Simulation summary

r2SCAN+rVV10 gives the (010) facet of LaWB4 (Cmmm) an electron work function of 2.5 eV.
DFT (r2SCAN) gives the (001) facet of YCo2Si2 (I4/mmm) (spin polarization neglected) an electron work function of 2.7 eV.
DFT (r2SCAN) predicts that the (11-28) facet of TiBeGa (P6_3/mmc) has an electron work function of 4.2 eV.
DFT (r2SCAN) gives the (11-24) facet of Ni2Ge (P6_3/mmc) (spin polarization neglected) an electron work function of 4.8 eV.
DFT (r2SCAN) predicts that the (211) facet of MnAl (Pmma) has an electron work function of 4.5 eV.
DFT-PBEsol predicts that the (21-30) facet of Zr3V2Si3C (P6_3/mcm) has an electron work function of 4.5 eV.
DFT (r2SCAN) gives the (111) facet of Zr3In (Pm-3n) an electron work function of 3.6 eV.
DFT (r2SCAN) gives the (11-20) facet of Lu2ReAl3 (P6_3/mmc) an electron work function of 3.9 eV.